DFT results

r²SCAN gives Ti7Ga2 (P-3m1) a D(EF) of 0.96 per eV per atom.
r²SCAN gives Sc5Sb3 (Pnma) an avg. Bader vol. (Sc) of 13.8 Å³ and an avg. Bader vol. (Sb) of 38.5 Å³.
r²SCAN gives TaMn2 (Fd-3m) an imaginary dielectric function ε2 (interband only) at 0.5 eV of 85, an imaginary dielectric function ε2 (interband only) at 0.75 eV of 59, an imaginary dielectric function ε2 (interband only) at 1 eV of 45, an imaginary dielectric function ε2 (interband only) at 1.25 eV of 38, an imaginary dielectric function ε2 (interband only) at 1.5 eV of 37 and an imaginary dielectric function ε2 (interband only) at 2 eV of 29.
r2SCAN+U gives NpPu4O10 (I4/m) a nearest-neighbour Pu–O distance of 2.34 Å and a nearest-neighbour Np–O distance of 2.35 Å.
r²SCAN gives La2MgPd4Zn3 (P-4m2) an intensity reflection coefficient at 450 nm of 48 %, an intensity reflection coefficient at 550 nm of 54 %, an intensity reflection coefficient at 633 nm of 63 % and an intensity reflection coefficient at 650 nm of 65 %.
r²SCAN predicts that YTa3Se6 (P6322) has an E_form of -1.2 eV per atom.
r²SCAN predicts that V4Ru3Rh (P4/mmm) has an E_form of -0.3 eV per atom.
r2SCAN+rVV10 predicts that La7IrI12 (R-3) has an energy above the ground-state hull of 16 meV per atom, a cohesive energy per atom of 4.32 eV per atom, a calculated density of 5.43 g/cc and a ΔHf (incl. SOC) of -1.576 eV per atom.
r2SCAN+U gives RbCoF4 (P-1) an energy above the ground-state hull of 42 meV per atom and a calculated density of 3.81 g/cc.
r²SCAN predicts that ZnNb6Te8 (P-3) has a calculated energy band gap of 0.0 eV.
r²SCAN predicts that rhombohedral NdOF (R-3m) has an energy offset between the first and second valence bands of 0.49 eV.
r²SCAN predicts that SbAs2P (P4mm) has a principal component of the electric field gradient at the antimony site of -8.14 ×10²¹ V/m², a Sb-site field-gradient asymmetry parameter of 0.00, a magnitude of CQ(Sb) of 107 MHz, a highest nuclear quadrupole resonance frequency of antimony of 32.1 MHz, a principal component of the electric field gradient at the phosphorus site of 1.17 ×10²¹ V/m² and a P-site field-gradient asymmetry parameter of 0.00.
r2SCAN+rVV10 gives CsK2ZrCl8 (P2/m) a nearest-neighbour Zr–Cl distance of 2.47 Å, a NN Cl–Cl separation of 2.70 Å, a nearest-neighbour K–Cl distance of 3.05 Å and a nearest-neighbour Cs–Cl distance of 3.60 Å.
r²SCAN predicts that Sr3Pt4Al4 (I-43m) has a small-sphere absorption in water over the 400–700 nm range of 22 μm²/μm³ and a small-sphere absorption in water over the 700–1350 nm range of 7.0 μm²/μm³.
r2SCAN+rVV10 predicts that RbAgZrSe3 (P21/m) has a volume of 27 Å3/atom.
r2SCAN shifted to the HSE06 gap predicts that KBa2IrO4 (I4/mmm) has a n∞ of 2.06, a clamped-ion dielectric permittivity ε(∞) of 4.26, a refractive index n (λ = 589 nm) of 2.17, a birefringence in the long-wavelength limit of 0.169, a Δn at 589 nm of 0.203 and a direct absorption edge (α = 1 μm⁻¹) of 2.30 eV.